Calculated properties

| crystal | symmetry | case | theory | remark | result |
|---|---|---|---|---|---|
| m-HfO2(-111) surface with mixed hydroxylation, 2.3 bridging and 2.3 terminal OH per nm² | - | reaction O-H* + O-Ti(OiPr)3* → (O)2Ti(OiPr)2* + iPrOH (later ligand exchange; following O-H* + Ti(OiPr)4 → O-Ti(OiPr)3* + iPrOH; the grafted Ti is bonded to two O of the surface), A = 1.31 nm² per surface cell | r2SCAN+rVV10 | this method missed its lab check on barriers; a higher saddle may lie on the way; a lower path may exist | barrier height 1.41 eV; reverse barrier height with respect to the products in their adsorbed state 0.00 eV; effective energy barrier including the desorption step (largest climb from any state to any later state) 2.89 eV |
| single oxygen vacancy near the interface between (100)-oriented orthorhombic HfO2 and the amorphous SiO2 beneath it | - | 5.8 Å into the orthorhombic HfO2 from interface 1, total charge +1, reaction: H in the O vacancy → the vacancy + H on a nearby anion | HISS + transition-state theory with a kT/h prefactor | one path at one site in one model; not checked against measurements | log10(kf/s⁻¹) with zero-point energy correction at 125 °C -26.2; log10(kf/s⁻¹) with zero-point energy correction at 400 °C -10.0 |
| SrTiO3-based perovskite alloy with 2 Na on the Sr sublattice and 2 Nb on the Ti sublattice per 8 formula units | - | space group P1, single quasi-random configuration, relaxed stress-free cell | DD-PBE0 on r2SCAN+rVV10 geometries | not checked against measurements; functionals give different space groups | computed bandgap energy 3.49 eV |
| wurtzite GaN | P63mc | Rh on Ga's site, charge -1, spin 3/2, about C3v symmetry, nucleus: Ga with 4 N at 1.93 to 1.95 Å, 6.38 Å from the atom with the most spin, mean of 6 alike | HSE | the isotropic part lacks core polarization | A_iso(⁶⁹Ga) 2.06 MHz; b(⁶⁹Ga) (axial hf term, A∥ = a + 2b) 0.15 MHz |
| TiN(111), with a full layer of O in the places of the next N, and H on one O in three | - | band of the O-H stretch of OH bonded to three Ti (4 modes per cell), 0.9 nm² cell | rev-vdW-DF2 | an idealized termination | mean length of the bonds involved in the stretch 0.974 Å |
| Si–N bond cleavage by F⁻ in the silicon nitride cluster model SiF3-NHSi(NH2)3 in aqueous solution | - | extra explicit waters: 3, etchant: 1 M, mechanism: associative | r2SCAN-D4/SMD//B3LYP-D4 | this method missed its lab check | G_rel of the 3rd intermediate (adduct, T = 25 °C, zero at isolated reactants) -5.4 kJ mol⁻¹; TS4 Gibbs energy ΔG referenced to the separate reactants at 25 °C (transfer of hydrogen) -0.2 kJ mol⁻¹; ΔG for forming the fourth intermediate, an adduct, from the isolated reactants at 25 °C -55.2 kJ mol⁻¹; free energy of TS5 (Si-N bond breaking) at 25 °C with respect to the separated reactants -30.5 kJ mol⁻¹; ΔGPC relative to isolated reactants (T = 25 °C) -56.8 kJ mol⁻¹ |
| bare monoclinic ZrO2(-111) | - | O atom (in C3H5O2; bonded to C, and to Zr of the surface; one of 2 alike) of reacted EtCOOH (split into C3H5O2 (on Zr) and H (on O)), coverage 0.75 per nm² | r2SCAN ΔSCF on r2SCAN+rVV10 geometries | its lab check passed, but had no case like this; other products may be lower | O 1s core-level binding energy (CLBE, from the surface's pre-adsorption vacuum level, aligned to one measured peak) 536.92 eV; O 1s CLS relative to the substrate component 1.77 eV; O 1s core-level shift excluding final-state screening, relative to the same line of the substrate 0.58 eV; final-state component of the O 1s CLS (referenced to the substrate line) 1.19 eV |
| water attack on the SiN_x model cluster SiF3-N(SiH3)2 in the aqueous phase with rupture of the Si–N bond | - | etchant at 1 mol/L, no additional explicit waters, associative path | ωB97M-V/SMD//B3LYP-D4 | this method missed its lab check; the change with temperature is unreliable; ωB97M-V's Si-N barriers are far below those from measured etch rates | Gibbs free energy barrier at 80 °C (largest rise from the reactants or any preceding minimum) 119.7 kJ mol⁻¹; per-bond log10 TST rate (rate in s⁻¹) in water alone at T = 80 °C -4.8; Gibbs free energy barrier at 160 °C (largest rise from the reactants or any preceding minimum) 128.0 kJ mol⁻¹; per-bond log10 TST rate (rate in s⁻¹) in water alone at T = 160 °C -2.5 |